gas-phase reaction Ti(OEt)4 + NH3 → Ti(NH2)(OEt)3 + EtOH | CCSD(T)//PBE0-D3(BJ) (remark: not checked against measurements; the saddle lies below the separated products; the barrier from the reactants' complex may be much higher) | activation enthalpy at 298 K (one step, from separated reactants): 50.0 kJ/mol
a-In-Zn-O (cation ratio In:Zn = 5:1), In atom (bonded to 5 O at 2.07 to 2.28 Å), no defects, quench #2 | r2SCAN with semicore states (remark: such values missed their lab check, which had only other elements; a learned potential made the glass) | quadrupole coupling C_Q of ¹¹⁵In: 107 MHz